Simulation summary

[r²SCAN] diamond-cubic Ge, Ag at a substitutional site (Ag_Ge): shortest Ag–Ge separation, defect charge -2 = 2.41 Å, Ag displacement from the ideal lattice site, charge state -2 = 0.04 Å